DFT results

amorphous mixed oxide of indium, gallium and zinc in the atomic proportions 3:2:1, In atom (bonded to 5 O; 2.87 Å from the defect) at interstitial H (charge +1; as a hydroxyl; nearest metals In at 2.5 Å, In at 2.7 Å, In at 2.7 Å, In at 2.9 Å and Ga at 2.9 Å) by LAK on r²SCAN geometries (remark: such values missed their lab check, which had only other elements; a learned potential made the glass) -> quadrupole coupling C_Q of ¹¹⁵In -277 MHz
beta-N4Si3 [P63/m], pair made of N-site O and Si on the N site, most favourable atomic arrangement for each defect charge by HSE06 hybrid DFT (remark: not checked against measurements) -> change in formation energy at a hydrostatic volume change of -1.5% (charge 0) 249 meV, change in formation energy at a hydrostatic volume change of +1.5% (charge 0) -261 meV, change in formation energy at -2% biaxial strain in the (001) plane (charge 0) 363 meV, change in formation energy at -1% strain under uniaxial stress along [100] in the most favourable orientation (charge 0) -108 meV, change in formation energy at +1% strain under uniaxial stress along [100] in the most favourable orientation (charge 0) -177 meV
low-density amorphous InGaZnO4 (5.53 g/cm³), H atom (neighbours Zn at 1.75 Å (which has 3 O), Zn at 1.82 Å (3 O); nearest O at 2.48 and 2.60 Å) at interstitial H (charge 0; as H on metal; nearest metals Zn at 1.7 Å, Zn at 1.8 Å, Ga at 3.1 Å, Zn at 3.4 Å and Ga at 3.6 Å) by LAK on r²SCAN geometries (remark: a learned potential made the glass; the structure isn't a minimum in HSE06; this form is never the stable one in HSE06) -> net s spin on the atom (in its PAW sphere) 0.143 electrons
thiophene adsorbed on fluorinated monoclinic HfO2(-111), with 18.3 F per nm², coverage 0.76 × 10¹⁴ cm⁻², molecular state by ωB97M-V//r²SCAN+rVV10 (remark: not checked against measurements; the surface is metastable, as it has a lower form; a bond of the surface opens) -> adsorption energy (negative if bound) -0.67 eV
3C-CSi [F-43m], C-site La by HSE06 hybrid DFT (remark: not converged with the cell's size; a less sure level; may be too deep; less sure for a partly filled d or f shell; a charge may not be stable; not checked against measurements) -> transition level above valence band (+1/0) 1.83 eV, transition level below conduction band (+1/0) 0.39 eV
Bi on Pd's site in amorphous Pd78Cu6Si16, mean over sites by RPBE on r²SCAN geometries (remark: not checked against measurements; a learned potential made the glass) -> substitution energy (against bulk Bi and bulk Pd) 0.47 eV
reaction ScCp3* + H* → ScCp2* + CpH* on Al/Sc-terminated Al3Sc(111) by optB88-vdW//rev-vdW-DF2 (remark: this method puts whole depositions too far uphill) -> reaction energy (each species adsorbed separately) 0.10 eV
amorphous Ga2O3, Ga atom (bonded to 6 O; to 5 O without the defect; 3.80 Å from the defect) at an O vacancy (charge 0; the missing O was bonded to 3 Ga; nearest metals Ga at 1.7 Å, Ga at 1.9 Å, Ga at 3.1 Å, Ga at 3.2 Å and Ga at 3.7 Å) by HSE06 on r²SCAN geometries (remark: such values missed their lab check; a learned potential made the glass; includes a lasting rearrangement of the glass) -> quadrupole coupling C_Q of ⁷¹Ga 13.6 MHz
hydroxylated (0001) surface of α-Al2O3 at a bridging OH coverage of 15.3 nm⁻², band of the bend of OH bonded to two Al (the higher in wavenumber of 2 such; 21 modes per cell), 1.4 nm² supercell by DFT (PBEsol) (remark: not checked against measurements; rough, from few k-points) -> infrared intensity (per cell, summed over both in-plane directions) 2000 km/mol
Mn5 cluster adsorbed on the bare TiN(111) surface with Ti termination, best structure from the search, no reaction with the substrate by RPBE (remark: the same calculation in r2SCAN+rVV10 missed its lab check; the slab's magnetism may be an artefact) -> binding energy per atom against free atoms (positive if bound) 2.93 eV, energy to split into adsorbed clusters of 3 and 2 atoms 0.31 eV
gas-phase metathesis of WCl5 with SiH3N(CH3)2 to form W(N(CH3)2)Cl4 and SiH3Cl by ωB97X-D3(BJ) -> W-N distance (new bond in the first product) 1.86 Å, W-N Mayer bond order (new bond in the first product) 1.46, Hirshfeld charge on the W in the first product 0.56 e, Si-Cl distance (new bond in the second product) 2.05 Å, Si-Cl Mayer bond order (new bond in the second product) 1.13, Hirshfeld charge on the Si in the second product 0.34 e
non-polar orthorhombic (Pbcn) HfO2 with B on 12.5% of the cation sites and compensating vacancies on 3.12% of the O sites, stress-free, one quasi-random Hf28B4O62 cell by HSE06 on r²SCAN+rVV10 geometries (remark: not checked against measurements) -> highest filled level relative to the polar Pca21 phase's (aligned at the anions) -0.35 eV, lowest empty level relative to the polar Pca21 phase's (aligned at the anions) 0.16 eV